First-principles data

GGA-PBEsol predicts that a neutral vacant zinc site (site 5 of 5) in MgZn5S5Se (P3m1, no. 156) (36-atom supercell, referenced to the pure elements) has an E_form of 4.20 eV.
SevenNet-l3i5 (machine-learned potential) predicts that a neutral gallium-on-carbon antisite in Ti2GaC (R-3m, no. 166) (28-atom supercell, referenced to the pure elements) has an E_form of 3.53 eV.
r²SCAN predicts that a neutral Fr vacancy in FrRbSb3 (Fmmm) (30-atom cell, from the pure elements) has an E_form of 1.95 eV.
HSE gives a neutral platinum-on-gold antisite (site 2 of 3) in PtAu2Cu3 (C2/m, no. 12) (36-atom supercell, referenced to the pure elements) (remark: doubtful: it includes the strain energy of another functional's geometry) an E_form of -0.31 eV.
GGA-PBEsol predicts that a neutral vacant germanium site (4-fold site) in Ba2AuIn4Ge3 (P-4m2, no. 115) (30-atom supercell, referenced to the pure elements) (remark: doubtful: it relaxed to a cell whose proportions differ from the given one's by over 8%) has an E_form of 0.03 eV.
SevenNet-l3i5+D3(BJ) (machine-learned potential) predicts that a neutral vacant germanium site in WGeAs (C2/m, no. 12) (36-atom supercell, referenced to the pure elements) has an E_form of 2.56 eV.
HSE gives a neutral vacant gold site in AuCu2Sn3 (P6_3/mmc, no. 194) (36-atom supercell, referenced to the pure elements) (remark: doubtful: it includes the strain energy of another functional's geometry) an E_form of 0.88 eV.
HSE gives a neutral vacant yttrium site in Y4Si3 (I-43d, no. 220) (Si-rich limit, 28-atom supercell) (remark: doubtful: it includes the strain energy of another functional's geometry) an E_form of 2.86 eV.